Computed values

HSE06 run on TaRh, (001) film, about 11 Å thick ({0001} on the underlying hexagonal axes), with Ir for the outermost Rh (remark: doubtful: the cells may differ in a second way, such as a distortion that only some of them made, so their differences needn't come from the stated change) finished: DOS near EF (about ±0.2 eV) = 0.486 states/eV per atom
r2SCAN run on NiSbAs (space group Pmn21) finished: DOS near EF (about ±0.2 eV) = 0.385 states/eV per atom
HSE12 run on Ir2Sn3 (space group C2/c), (100) surface, 9.9 Å film finished: DOS near EF (about ±0.2 eV) = 0.257 states/eV per atom
r2SCAN+SOC run on Nb5Mo (space group P4/mmm) finished: DOS near EF (about ±0.2 eV) = 1.137 states/eV per atom
HSE06 run on Zr4AgZn (space group P4/mmm), (101) facet, 9.4 Å film finished: DOS near EF (about ±0.2 eV) = 0.763 states/eV per atom
PBEsol run on MgYSc2Zn4 (space group R-3m), (10-10) surface, 4.1 Å film finished: DOS near EF (about ±0.2 eV) = 1.002 states/eV per atom
PBEsol run on Nb5W4Al (space group P4/mmm), (101) facet, 9.5 Å film finished: DOS near EF (about ±0.2 eV) = 0.878 states/eV per atom
LDA run on Hf3Zr2Mn (space group Cmmm), (100) facet, 9.7 Å film finished: DOS near EF (about ±0.2 eV) = 1.370 states/eV per atom